r²SCAN run on amorphous oxide of Ga and Zn in the atomic ratio 5:1, O atom (bonded to 3 Ga; 2.77 Å from the defect) at an O vacancy holding one H (charge -1; as H on metal; the missing O was bonded to 3 Ga and 1 Zn; nearest metals Ga at 1.6 Å, Ga at 1.7 Å, Ga at 2.3 Å, Zn at 2.6 Å and Ga at 3.4 Å) (remark: such values missed their lab check; a learned potential made the glass; metals trap two of the electrons) finished: quadrupole coupling C_Q of ¹⁷O = 6.10 MHz, field-gradient asymmetry η = 0.40
r2SCAN+rVV10 run on non-crystalline La2Si2O7, reaction La-O + H2S → La-SH + H-O of one molecule with one La-O bond, for one 2.41 Å bond chosen for a low-energy transition state, attacked La bonded to 7 O, leaving O bonded to 1 Si and 2 La at 97° and 121° to that bond (remark: a learned potential made the glass; other bonds change too; the attacked bond doesn't fully break) finished: zero-point correction to the transition-state energy (relative to the free gas and the empty glass) = 0.01 eV, zero-point correction to the reaction energy (from the free gas and the empty glass) = 0.14 eV
r²SCAN run on In-Ga-Zn oxide (amorphous, 1:1:2 metal atomic ratio), Zn atom (bonded to 4 O; 3.62 Å from the defect) at an O vacancy (charge +2; the missing O was bonded to 1 Ga and 3 Zn; nearest metals Zn at 1.7 Å, Zn at 2.4 Å, Ga at 2.4 Å, Zn at 3.0 Å and Ga at 3.3 Å) (remark: such values missed their lab check; a learned potential made the glass; includes a lasting rearrangement of the glass) finished: quadrupole coupling C_Q of ⁶⁷Zn = 22.2 MHz, field-gradient asymmetry η = 0.48
binary-encounter-Bethe (BEB) theory on G0W0 levels//ωB97X-D3(BJ) run on gaseous HI, name: hydrogen iodide (remark: this method missed its lab check) finished: peak total electron-impact ionization cross section = 5.94 Å²
DD-PBE0 on HSE06 geometries run on wurtzite GaN (P63mc), Li on Ga's site next to Mn on Ga's site, charge 0, spin 1, about Cs symmetry, nucleus: Ga with 4 N at 1.92 to 2.03 Å, 3.19 Å from the atom with the most spin, mean of 2 alike finished: quadrupole coupling eQVzz/h of ⁶⁹Ga = 23.5 MHz, net spin on the atom (in its Voronoi cell) = 0.008 electrons
PBEsol on HSE06 geometries run on ordered Hf0.5Zr0.5O2 (Pc, no. 7), oxygen vacancy defect adjacent to substitutional lanthanum on the hafnium site, polar orthorhombic phase, Hf and Zr in alternate (001) planes, charge -2, spin 1/2, on the O site with 2 Hf and 1 Zr at a mean 2.11 Å, about C1 symmetry, nucleus: Zr with 7 O at 2.00 to 2.29 Å, with the most spin finished: net spin on the atom (in its Voronoi cell) = 0.193 electrons
r2SCAN on HSE06 geometries run on monoclinic HfO2 (P21/c), In on Hf's site next to Y on Hf's site, charge -1, spin 1/2, about C1 symmetry, nucleus: O with 2 Hf at 2.10 to 2.13 Å and 1 In at 2.50 Å, with the most spin (remark: this charge is never the stable one) finished: quadrupole coupling eQVzz/h of ¹⁷O = -12.7 MHz, net spin on the atom (in its Voronoi cell) = 0.714 electrons
r²SCAN run on alpha-quartz SiO2 (P3_221, no. 154), copper in an interstitial position adjacent to substitutional aluminum on the silicon site, net charge 0 e (remark: such values missed their lab check) finished: initial-state O 1s binding-energy shift from the perfect crystal (one atom 3.3 Å from the defect's centre) = 1.25 eV, initial-state O 1s binding-energy shift from the perfect crystal (one atom 3.4 Å from the defect's centre) = 0.58 eV, initial-state Si 2p binding-energy shift from the perfect crystal (one atom 3.5 Å from the defect's centre) = -0.54 eV, initial-state O 1s binding-energy shift from the perfect crystal (one atom 3.5 Å from the defect's centre) = 0.06 eV, initial-state O 1s binding-energy shift from the perfect crystal (one atom 3.7 Å from the defect's centre) = 0.28 eV, initial-state Si 2p binding-energy shift from the perfect crystal (one atom 3.8 Å from the defect's centre) = -0.59 eV
r2SCAN with semicore states run on In-Ga-Zn oxide (amorphous, 2:3:1 metal atomic ratio), O atom (bonded to 2 In and 1 Ga at 1.85 to 2.16 Å), quenched structure 8, no defects (remark: such values missed their lab check; a learned potential made the glass) finished: quadrupole coupling C_Q of ¹⁷O = 4.82 MHz
LAK with a full core hole on r2SCAN geometries run on amorphous oxide of In and Zn in the atomic ratio 1:1, O atom (of a hydroxyl; neighbours In at 2.07 Å (which has 5 O), In at 2.30 Å (6 O), In at 2.47 Å (6 O); H at 1.010 Å; 1.01 Å from the defect) at interstitial H (charge +1; as a hydroxyl; nearest metals In at 2.6 Å, Zn at 2.6 Å, In at 2.6 Å, In at 2.7 Å and In at 3.2 Å) (remark: such values missed their lab check; a learned potential made the glass) finished: shift of the onset of the O K-edge absorption (relative to the same atom without the defect) = 2.15 eV, shift of the centroid of the O K-edge absorption (relative to the same atom without the defect) = 1.37 eV
HISS run on interstitial H in the near-interface region of the HfO2/Ga-terminated GaAs(001) system, 2.5 Å into the GaAs from interface 2, the lower cation-terminated (001) face of GaAs against HfO2, bonded to 1 As at charge +1, bonded to 1 Ga at charge -1 (remark: one site in one model; its depth differs with its charge; the same calculation in HSE06 missed its lab check) finished: effective correlation energy U (charge 0) = -0.32 eV
r2SCAN on r2SCAN+rVV10 geometries run on bare Ta(110), surface Ta atom (bonded to 10 Ta, and to F of the adsorbate; 0.1 Å above the adsorbate-free surface's top heavy atom; one of 5 alike) beside reacted SF6 (split into FS (on Ta) and 5 × F (on Ta)), coverage 0.81 per nm² (remark: other products may be lower) finished: Bader charge of Ta (ground state) = 0.12 e, Bader charge of Ta (with the core hole, counting its charge) = -0.57 e, range of the initial-state Ta 4f7/2 shifts over the like atoms (highest less lowest) = 0.36 eV
r2SCAN on r2SCAN+rVV10 geometries run on bare Ag(111) surface, surface Ag atom (bonded to 9 Ag, and to N of the adsorbate; level with the adsorbate-free surface's top heavy atom; one of 2 alike) beside the adsorbed product of the step N2H4 → NHNH2* + H* (N2H4 dissociates at a bond to H), surface concentration Γ = 0.87 nm⁻² (remark: the product may have lower forms) finished: Bader charge of Ag (ground state) = 0.14 e, Bader charge of Ag (with the core hole, counting its charge) = 0.57 e
DD-PBE0 run on a-In-Ga-O (In:Ga = 2:1) containing an F_i defect (remark: a learned potential made the glass; not checked against measurements; a lower hop is often missed; one hop doesn't show how mobile it is) finished: standard deviation over sites of the lowest single-hop barrier (charge -1, F moves to another place) = 0.53 eV
r2SCAN-D4//ωB97X-D3(BJ) run on reactant complex of the gas-phase reaction HfCpCl3 + Si(NH2)(OSiH3)3 → Hf(NHSi(OSiH3)3)CpCl2 + HCl, singlet; second reactant: a molecular model of an amino group on oxide; surface modeled: silicon oxynitride (remark: not checked against measurements) finished: enthalpy at 298 K relative to the separated reactants = -78.8 kJ/mol
ωB97M-V//r2SCAN+rVV10 run on H-covered Si(001)-2×1, strained by +1.5% in its plane, neutral Pb atom on Si's site, 2.44 nm² cell (remark: r2SCAN+rVV10 missed its lab check) finished: segregation energy from the ninth atomic layer to the sixth atomic layer (negative if favourable) = -0.01 eV